DFT-r2SCAN gives AuSbAs2 in C2/m an elastic tensor component C44 of 43.5 GPa, an elastic tensor component C55 of 46.0 GPa, an elastic tensor component C66 of 33.0 GPa, an elastic tensor component C15 of 32.4 GPa, an elastic tensor component C25 of -18.9 GPa and an elastic tensor component C35 of 9.8 GPa.
DFT-r2SCAN predicts that tetragonal TiTaN2 in No. 123 has an elastic tensor component C11 of 541 GPa, an elastic tensor component C12 of 296 GPa, an elastic tensor component C13 of 137 GPa, an elastic tensor component C33 of 726 GPa, an elastic tensor component C44 of 129 GPa and an elastic tensor component C66 of 277 GPa.
DFT-r2SCAN gives monoclinic BaCu2F6 in No. 11 an elastic tensor component C11 of 72.0 GPa, an elastic tensor component C12 of 34.7 GPa, an elastic tensor component C13 of 41.9 GPa, an elastic tensor component C22 of 79.1 GPa, an elastic tensor component C23 of 39.7 GPa and an elastic tensor component C33 of 68.0 GPa.
r²SCAN+U gives monoclinic SrV4O10 in No. 8 an elastic tensor component C11 of 173 GPa, an elastic tensor component C12 of 87.4 GPa, an elastic tensor component C13 of 57.1 GPa, an elastic tensor component C22 of 268 GPa, an elastic tensor component C23 of 69.3 GPa and an elastic tensor component C33 of 108 GPa.
DFT-r2SCAN predicts that cubic YSc6Se8 in No. 225 has an elastic tensor component C11 of 174 GPa, an elastic tensor component C12 of 26.3 GPa and an elastic tensor component C44 of 37.9 GPa.
r²SCAN+U gives Mg2CrWO6 in P1 an elastic tensor component C24 of 0.6 GPa, an elastic tensor component C25 of 1.9 GPa, an elastic tensor component C26 of -8.0 GPa, an elastic tensor component C34 of -1.2 GPa, an elastic tensor component C35 of 3.2 GPa and an elastic tensor component C36 of -0.7 GPa.
DFT-r2SCAN gives monoclinic Li6NBr3 in No. 14 an elastic tensor component C44 of 20.1 GPa, an elastic tensor component C55 of 18.3 GPa, an elastic tensor component C66 of 9.2 GPa, an elastic tensor component C15 of -0.1 GPa, an elastic tensor component C25 of 4.7 GPa and an elastic tensor component C35 of -1.9 GPa.
DFT-r2SCAN gives MgCd2O3 in P-3m1 an elastic tensor component C11 of 236 GPa, an elastic tensor component C12 of 103 GPa, an elastic tensor component C13 of 105 GPa, an elastic tensor component C33 of 269 GPa, an elastic tensor component C44 of 62.5 GPa and an elastic tensor component C14 of -3.0 GPa.
DFT-r2SCAN predicts that rhombohedral ScIn2AlO6 in No. 146 has an elastic tensor component C15 of 12.6 GPa.
DFT-r2SCAN predicts that triclinic Fe5Co2 in No. 2 has an elastic tensor component C24 of -1.1 GPa, an elastic tensor component C25 of -25.8 GPa, an elastic tensor component C26 of -14.9 GPa, an elastic tensor component C34 of -2.8 GPa, an elastic tensor component C35 of 24.4 GPa and an elastic tensor component C36 of 17.2 GPa.
DFT-r2SCAN predicts that rhombohedral MnCr2TiSe6 in No. 146 has an elastic tensor component C11 of 122 GPa, an elastic tensor component C12 of 49.5 GPa, an elastic tensor component C13 of 55.5 GPa, an elastic tensor component C33 of 119 GPa, an elastic tensor component C44 of 41.2 GPa and an elastic tensor component C14 of -8.3 GPa.
DFT-r2SCAN predicts that monoclinic V11FeB8 in No. 10 has an elastic tensor component C11 of 566 GPa, an elastic tensor component C12 of 147 GPa, an elastic tensor component C13 of 100 GPa, an elastic tensor component C22 of 474 GPa, an elastic tensor component C23 of 145 GPa and an elastic tensor component C33 of 563 GPa.